First-principles data

[r2SCAN shifted to the HSE06 gap] V4Bi3LaO16 (C222): refractive index at 589 nm for light polarized along a = 2.47, nb(589 nm) = 2.21, index of refraction along c at a wavelength of 589 nm = 2.21
[r2SCAN shifted to the HSE06 gap] RuZn3Rb2F12 (R-3m): RI at 589 nm (polarization ⊥ c) = 1.52, index of refraction along c at a wavelength of 589 nm = 1.53